Calculated properties

Calculations on Pb7SnS6Se2 (space group P2/m) with HSE06 hybrid DFT yield a unit cell dimension a of 7.349 Å, a lattice constant b of 4.241 Å, a length of lattice vector c of 14.08 Å, a density of 7.377 g/cm³, an average nearest-neighbor distance of 2.979 Å and a β (conventional cell) of 100.0 degrees.

With HSE06 hybrid DFT, we obtain for BaSe (space group Pm-3m) a unit cell dimension a of 3.967 Å, a density of 5.755 g/cm³ and an average nearest-neighbor distance of 3.435 Å. As measured, BaSe (B1, Fm-3m) has a density of 5.02 g/cm³.

With DFT (PBEsol), we obtain for MnFe2Pt2Pd5 (space group P4mm) a unit cell dimension a of 2.736 Å, a length of lattice vector c of 18.75 Å, a density of 12.88 g/cm³, an average nearest-neighbor distance of 2.642 Å, a smallest first-neighbour distance of iron of 2.600 Å and a distance from iron to the furthest atom in its first coordination sphere of 2.736 Å.

With r2SCAN meta-GGA, we obtain for In₂AuCuPd₆ (space group P-1) (-0.8% equibiaxial strain in (001)) a unit cell dimension a of 4.687 Å, a lattice constant b of 7.576 Å, a length of lattice vector c of 9.521 Å, a density of 11.99 g/cm³, an average nearest-neighbor distance of 2.705 Å and a smallest first-neighbour distance of copper of 2.673 Å.